DFT results

| Crystal | Symmetry | Case | Method | Remark | Result | experiment |
|---|---|---|---|---|---|---|
| magnesium tantalum oxide Mg<sub>3</sub>Ta<sub>2</sub>O<sub>8</sub> | Cmce, orthorhombic | - | r2SCAN | - | electron effective mass m* 0.51 m_0 | - |
| yttrium silver tin telluride Y<sub>2</sub>Ag<sub>3</sub>SnTe<sub>6</sub> | C2/m, monoclinic | - | r2SCAN+rVV10 | - | ΔH<sub>f</sub> -0.7 eV atom⁻¹ | - |
| CaIn2TiO6 | R3 | - | HSE06 | - | calculated energy band gap 4.3 eV | - |
| LiThPdGe2 | I-4m2 | - | r2SCAN | - | V<sub>zz</sub>(Li) -0.04 ×10²¹ V/m²; asymmetry parameter of the electric field gradient at Li 0.00; abs(C<sub>Q</sub>) for Li 0.040 MHz; highest Li NQR frequency 0.020 MHz; V<sub>zz</sub>(Th) 10.7 ×10²¹ V/m²; asymmetry parameter of the electric field gradient at Th 0.00 | - |
| rubidium copper sulfide Rb<sub>3</sub>CuS<sub>2</sub> | R-3c, rhombohedral | - | r2SCAN+rVV10 | - | bulk elastic modulus 21 GPa | - |
| titanium tin carbide Ti<sub>6</sub>Sn<sub>2</sub>C | Fm-3m, cubic | - | r2SCAN | - | mean Bader basin volume V<sub>Bader</sub> of Ti 12.5 Å3; mean Bader basin volume V<sub>Bader</sub> of Sn 28.7 Å3; mean Bader basin volume V<sub>Bader</sub> of C 14.0 Å3 | - |
| titanium aluminum silicide TiAl<sub>2</sub>Si | I4/mmm, tetragonal | - | r2SCAN | - | interband ε<sub>2</sub> averaged over 800–2500 nm 30 | - |
| Tl<sub>2</sub>TeCl<sub>6</sub> | Fm-3m, cubic | - | r2SCAN+rVV10 | - | n(Cl 3p) per atom summed over filled states 5.4; occupied Cl 3p band center relative to the valence band maximum -2.33 eV | - |
| intermetallic Nb<sub>5</sub>Cr<sub>4</sub>Al | P4/mmm, tetragonal | - | r2SCAN | - | elastic stiffness C11 302 GPa; elastic stiffness C12 116 GPa; elastic stiffness C13 135 GPa; elastic stiffness C33 241 GPa; elastic stiffness C44 37.5 GPa; elastic stiffness C66 51.7 GPa | - |
| AgInSbSe<sub>4</sub> | Imma, orthorhombic | - | r2SCAN+rVV10 | - | calculated energy band gap 0.0 eV | - |
| ytterbium iridium silicide YbIrSi | Pnma, orthorhombic | - | r2SCAN | - | ε<sub>1</sub> at 633 nm 1.8; imaginary part of the dielectric function at 633 nm 15 | - |
| radium europium chloride RaEuCl<sub>4</sub> | P4/mmm, tetragonal | - | r2SCAN+rVV10 shifted to the HSE06 gap | - | long-wavelength refractive index 1.69; high-frequency relative permittivity 2.86; index of refraction at 589 nm 1.71; long-wavelength birefringence 0.005; birefringence (λ = 589 nm) 0.006; Abbe's number 42 | - |
| LiYAsH | P4/nmm | - | r2SCAN + SOC | - | valence-band Δ<sub>SO</sub> 0.25 eV; spin-orbit-induced spin splitting in the valence band 0.00 meV; valence-band spin-splitting strength α<sub>v</sub> 0.00 eV Å; conduction-band spin splitting 0.00 meV; conduction band spin splitting parameter α<sub>c</sub> 0.00 eV Å | - |
| intermetallic Y<sub>2</sub>InAl | Amm2, orthorhombic | - | r2SCAN | - | ⟨q<sub>Bader</sub>⟩(Y) 1.54 e; ⟨q<sub>Bader</sub>⟩(In) -2.00 e; ⟨q<sub>Bader</sub>⟩(Al) -1.09 e | - |
| Zr4Bi2Sb | I-42d | - | r2SCAN | - | volume 24 A^3/atom | - |
| Ru₄CeB₄ | I4₁/acd, #142 | 99Ru Mössbauer resonance | r2SCAN | - | Ru Mössbauer isomer shift with respect to ruthenium metal -0.22 mm/s; quadrupolar coupling constant at the Ru nucleus -0.39 mm/s; V<sub>zz</sub>(Ru) -5.05 ×10²¹ V/m²; asymmetry parameter of the electric field gradient at Ru 0.84 | - |
| GaPOS<sub>3</sub> | P1, triclinic | - | r2SCAN | - | V<sub>zz</sub>(O) 11.4 ×10²¹ V/m²; asymmetry parameter of the electric field gradient at O 0.27; abs(C<sub>Q</sub>) for O 7.03 MHz; highest O NQR frequency 2.08 MHz | - |
| Mn4SiO7 | P63 | - | r2SCAN+U | - | linear pressure coefficient of E<sub>g</sub> -27.5 meV/GPa; calculated dE_g/d ln V 3.50 eV; calculated rate of change of the minimum vertical gap with the natural logarithm of volume 3.57 eV; d ln μ/d ln V of the magnetic moment μ 0.12; bulk modulus −V(∂P/∂V) 127 GPa | - |
| ScZrFe10 | Pmmm | - | r2SCAN | - | volume 14 A^3/atom | - |
| lithium zirconium vanadium selenide Li<sub>3</sub>ZrV<sub>2</sub>Se<sub>6</sub> | C2/m, monoclinic | - | r2SCAN shifted to the HSE06 gap | - | long-wavelength refractive index 2.96; high-frequency relative permittivity 8.79; index of refraction at 589 nm 3.01; long-wavelength birefringence 0.731; birefringence (λ = 589 nm) 0.547; E<sub>onset</sub> (direct absorption, α = 1/μm) 1.26 eV | - |
| Na<sub>2</sub>Ba<sub>6</sub>Mn<sub>2</sub>Ta<sub>2</sub>O<sub>17</sub> | P-3m1, trigonal | - | r2SCAN+U | - | electron mass m* in the basal (ab) plane 3.6 m_0 | - |
| intermetallic YScAu | Pnma, orthorhombic | - | r2SCAN | - | ⟨q<sub>Bader</sub>⟩(Y) 1.57 e; ⟨q<sub>Bader</sub>⟩(Sc) 1.44 e; ⟨q<sub>Bader</sub>⟩(Au) -3.01 e | - |
| barium gadolinium uranium oxide Ba<sub>2</sub>GdUO<sub>6</sub> | Fm-3m, cubic | - | r2SCAN+U shifted to the HSE06 gap | - | long-wavelength refractive index 2.00; high-frequency relative permittivity 3.99; index of refraction at 589 nm 2.04; Abbe's number 35; E<sub>onset</sub> (direct absorption, α = 1/μm) 5.32 eV; calculated energy difference ΔE (absorption onset minus band gap) 1.41 eV | - |
| Ba2MgCu2 | P4/mbm | - | r2SCAN | elastically unstable | elastic stiffness C11 20.2 GPa; elastic stiffness C12 29.3 GPa; elastic stiffness C13 20.5 GPa; elastic stiffness C33 42.5 GPa; elastic stiffness C44 17.7 GPa; elastic stiffness C66 18.5 GPa | - |
| La<sub>6</sub>BiSe<sub>3</sub>S<sub>2</sub> | C2/m, monoclinic | - | r2SCAN+rVV10 | - | unscreened free-carrier plasma energy ħω_p 3.42 eV; lowest principal unscreened plasma frequency 3.08 eV; lowest plasmon energy ħω_pl 11.16 eV; solar energy absorption of an opaque layer 53 %; luminous transmittance of a 10 nm thick film 64 %; width of the hyperbolic region 0.00 eV | - |
| rubidium potassium mercury arsenide Rb<sub>2</sub>K<sub>2</sub>HgAs<sub>2</sub> | R-3m, rhombohedral | - | r2SCAN+rVV10 shifted to the HSE06 gap | - | index of refraction at 589 nm for light polarized perpendicular to the c-axis 2.48; refractive index along the c axis at 589 nm 3.75 | - |
| TiPdPtGa | F-43m | - | r2SCAN | - | interband imaginary permittivity ε″ at 0.5 eV 39; interband imaginary permittivity ε″ at 0.75 eV 54; interband imaginary permittivity ε″ at 1 eV 33; interband imaginary permittivity ε″ at 1.25 eV 21; interband imaginary permittivity ε″ at 1.5 eV 20; interband imaginary permittivity ε″ at 2 eV 18 | - |
| PaPdPN | P4/nmm | - | r2SCAN | - | ħω_p 2.56 eV; √⟨v_F²⟩ 2.08 ×10⁵ m/s; bulk resistivity × electron mean free path 16.9 ×10⁻¹⁶ Ω m²; smallest intraband plasma frequency 1.37 eV; largest principal plasma frequency 2.98 eV; resistivity × MFP along the best axis 12.4 ×10⁻¹⁶ Ω m² | - |
| cobalt gallium germanide CoGaGe | P4/nmm, tetragonal | - | r2SCAN | - | ⟨q<sub>Bader</sub>⟩(Co) -0.24 e; ⟨q<sub>Bader</sub>⟩(Ga) 0.40 e; ⟨q<sub>Bader</sub>⟩(Ge) -0.15 e | - |
| Sr4CoTaO8 | Cmmm | - | r2SCAN+U | - | volume 13 A^3/atom | - |
| PbSeO<sub>4</sub> | I4<sub>1</sub>/a, tetragonal | - | r2SCAN | - | ΔH<sub>f</sub> -1.0 eV atom⁻¹ | PbSeO4 (P21/c): formation enthalpy -609.2 kJ/mol (298 K) |
| magnesium beryllium hydride MgBe<sub>2</sub>H<sub>6</sub> | Ibam, orthorhombic | - | r2SCAN | - | n(H 1s) per atom summed over filled states 1.2; occupied H 1s band center relative to the valence band maximum -1.91 eV | - |